vacancy-compensated Ca-doped Pca2₁ HfO₂, Ca on 3.12% of cation sites and vacancies on 1.56% of O sites, uniform switching through the tetragonal structure, (111) film, ε_biax = -1%, one quasirandom Hf₃₁CaO₆₃ cell by DFT (LDA) (remark: not checked against measurements) => polarisation switching barrier 63.0 meV per formula unit, ΔE between final and initial polarization states, E_final − E_initial, with dopants kept on their original sites 19.3 meV per formula unit, spontaneous polarization Ps (half the switched charge along c) 53.8 μC/cm²
vacancy-compensated Sc-doped Pca2₁ Hf₀.₅Zr₀.₅O₂, Sc on 6.25% of cation sites and vacancies on 1.56% of O sites, Hf₁₅Zr₁₅Sc₂O₆₃ SQS (one configuration), (111) film strained biaxially by -3%, collective polarization reversal with role reversal of polar and spacer layers by DFT (LDA) (remark: not checked against measurements) => polarisation switching barrier 41.2 meV per formula unit, ΔE between final and initial polarization states, E_final − E_initial, with dopants kept on their original sites 22.1 meV per formula unit, spontaneous polarization Ps (half the switched charge along c) 58.4 μC/cm²
wurtzite-structure Al₀.₆₇Sc₀.₃₃N with 16.7% of its cation sites occupied by Gd, zero external stress, single Al₂₄Sc₁₆Gd₈N₄₈ SQS cell, concerted ferroelectric switching via layered hexagonal geometry by r²SCAN+rVV10 (remark: not checked against measurements) => polarisation switching barrier 111.9 meV per formula unit, ΔE between final and initial polarization states, E_final − E_initial, with dopants kept on their original sites -0.6 meV per formula unit
polar orthorhombic (Pca21) HfO2 with Zr on 50% of the cation sites, stress-free, one quasi-random Hf16Zr16O64 cell, uniform polarization reversal with oxygen crossing the cation planes, through Pbcm by DFT (LDA) (remark: not checked against measurements) => polarisation switching barrier 148.1 meV per formula unit, ΔE between final and initial polarization states, E_final − E_initial, with dopants kept on their original sites 0.0 meV per formula unit, spontaneous polarization Ps (half the switched charge along c) 66.7 μC/cm²
polar orthorhombic (Pca21) Hf0.5Zr0.5O2 with Gd on 6.25% of the cation sites and compensating vacancies on 1.56% of the O sites, (001) film at -2% biaxial strain, one quasi-random Hf15Zr15Gd2O63 cell, uniform polarization reversal with oxygen crossing the cation planes, through Pbcm by DFT-r2SCAN (remark: not checked against measurements) => polarisation switching barrier 141.6 meV per formula unit, ΔE between final and initial polarization states, E_final − E_initial, with dopants kept on their original sites 3.1 meV per formula unit, spontaneous polarization Ps (half the switched charge along c) 66.1 μC/cm²
vacancy-compensated Y-doped Pca2₁ ZrO₂, Y on 6.25% of cation sites and vacancies on 1.56% of O sites, film orientation (001), biaxial strain -3%, one Zr₃₀Y₂O₆₃ SQS, switching path: uniform, via Pbcm, oxygen through the cation planes by DFT (LDA) (remark: not checked against measurements) => polarisation switching barrier 104.8 meV per formula unit, ΔE between final and initial polarization states, E_final − E_initial, with dopants kept on their original sites 1.5 meV per formula unit, spontaneous polarization Ps (half the switched charge along c) 67.7 μC/cm²
polar orthorhombic (Pca21) Hf0.5Zr0.5O2 with Mg on 3.12% of the cation sites and compensating vacancies on 1.56% of the O sites, (111) film at +3% biaxial strain, one quasi-random Zr16Hf15MgO63 cell, uniform polarization reversal with the polar and spacer layers swapping roles by r²SCAN+rVV10 (remark: not checked against measurements; another path to the same state is lower) => polarisation switching barrier 51.9 meV per formula unit
ferroelectric HfO₂ (space group Pca2_1) with yttrium on 12.5% of the cation sites filling contiguous a-normal cation layers in succession and compensated by vacancies on 3.12% of the oxygen sites, Hf₂₈Y₄O₆₂ cell at zero stress, coherent polarization reversal in which polar layers become spacers and vice versa by DFT-r2SCAN (remark: not checked against measurements) => polarisation switching barrier 62.5 meV per formula unit, ΔE between final and initial polarization states, E_final − E_initial, with dopants kept on their original sites 36.8 meV per formula unit, spontaneous polarization Ps (half the switched charge along c) 43.1 μC/cm²
wurtzite-structure AlN with 16.7% of its cation sites occupied by B, (0001) film, biaxial strain ε = -1%, one Al₄₀B₈N₄₈ quasirandom cell, lowest-lying unconstrained +P to −P path found, 48 f.u. by r²SCAN+rVV10 (remark: not checked against measurements) => polarisation switching barrier 84.2 meV per formula unit
cation-codoped polar orthorhombic ZrO₂ containing In (12.5% of cation sites) and Ta (12.5% of cation sites), fully relaxed, one Zr₂₄In₄Ta₄O₆₄ SQS, lowest unconstrained polarization switching pathway found for 32 f.u. by HSE06 on r²SCAN+rVV10 geometries (remark: not checked against measurements) => polarisation switching barrier 28.9 meV per formula unit
wurtzite-structure Al₀.₆₇Sc₀.₃₃N with 16.7% of its cation sites occupied by La, (0001) epitaxial film, biaxial strain of 0%, alloy modelled by one Al₂₄Sc₁₆La₈N₄₈ SQS, spatially uniform P reversal passing through hexagonal BN-like layers by DFT-PBEsol (remark: not checked against measurements) => polarisation switching barrier 217.0 meV per formula unit, ΔE between final and initial polarization states, E_final − E_initial, with dopants kept on their original sites 1.9 meV per formula unit, spontaneous polarization Ps (half the switched charge along c) 93.6 μC/cm²
Pca21-phase ZrO₂ doped with 3.12% Al and 3.12% Ga (cation-site basis) and containing 1.56% compensating O vacancies (O-site basis), cell relaxed to zero stress, single Zr₃₀AlGaO₆₃ SQS, all units switched together through Pbcm, oxygen penetrating the cation planes by r²SCAN+rVV10 (remark: not checked against measurements) => polarisation switching barrier 122.0 meV per formula unit, ΔE between final and initial polarization states, E_final − E_initial, with dopants kept on their original sites 10.5 meV per formula unit, spontaneous polarization Ps (half the switched charge along c) 72.5 μC/cm²